Ni2Cu3Ag3Al2 (Pm) by PBEsol+SOC → net magnetic moment 0.04 μB/atom
MoKCsOF$_{5}$ (Imm2), ε$_{biax}$ = +2% in the (010) plane by HSEsol → net magnetic moment 0.11 μB/atom
Co$_{2}$Fe$_{4}$Ti$_{7}$ (C2/m), at 12 GPa by BEEF-vdW → net magnetic moment 0.16 μB/atom
VOI (P2/c) by optB88-vdW → net magnetic moment 0.00 μB/atom
FeCo$_{2}$Si (P4/mmm) by PBEsol → net magnetic moment 1.03 μB/atom; vs expt.: FeCo2Si (L2_1, Fm-3m): saturation moment per atom 1.477 μB (10.2 K)
Sn$_{3}$Co$_{2}$ (P$\bar{4}$c2), ε$_{biax}$ = +2% in the (001) plane by LDA (remark: doubtful) → net magnetic moment 0.18 μB/atom
HfV2SnS8 (P2/m), on the lattice of TiV2SnS8 by LDA → net magnetic moment 0.14 μB/atom
Pd$_{2}$CrO$_{6}$ (C2/m), FM by LDA+U → net magnetic moment 0.23 μB/atom
Sn$_{2}$VTaSe$_{8}$ (P$\bar{1}$) by HISS → net magnetic moment 0.16 μB/atom
C$_{4}$H$_{12}$Br$_{2}$CuN$_{20}$ (P4nc) by HISS → net magnetic moment 0.03 μB/atom
La3TiAl2O9 (P-3m1) by OFR2 → net magnetic moment 0.06 μB/atom
MnCuO$_{2}$ (R$\bar{3}$m) by HSE06 → net magnetic moment 1.00 μB/atom